Computed values

Calculations on the reaction Mo(C2H4)(CO)2(g) → Mo(C2H4)(CO)(g) + CO(g) with ωB97M-V//ωB97X-D3(BJ) (remark: not checked against measurements; a ground state's spin is unsure) yield a bond strength (BDE, 0 K) of 1.94 eV. Calculations on HCOOH* + Cl* → HCOO* + HCl* on Mo(110) (8.0 Cl/nm² precoverage) (1.12 nm² cell) with rev-vdW-DF2 (remark: this method missed its lab check on clean surfaces' barriers; the barrier may be far too high, as the path may not begin at the reactant's lowest pose; the layer rearranges into a higher form than its reference, and a lower one may exist; it binds differently on the clean surface) yield a ΔE_TS relative to the clean surface (gas-phase reference for both) of 2.17 eV. With PBE0-D3(BJ)/SMD//B3LYP-D4 with no outer waters, we obtain for the aqueous conversion of [Cu(C2H3N3)(H2O)2]⁺ (distorted T-shaped, singlet, ligand bound by 1 ring N, protonated at ring N) to [Cu(C2H3N3)(H2O)2]⁺ (T-shaped, singlet, ligand bound by 1 ring N, protonated at ring N) (ligand, in any protonation state: 1,2,4-triazole) (remark: not checked against measurements) a standard Gibbs energy change (ΔG°, 25 °C) of 4.5 kJ mol⁻¹. With ωB97M-V without VV10//ωB97X-D3(BJ), we obtain for gaseous ZnMePh (name: methyl(phenyl)zinc) a dipole moment of 0.19 D.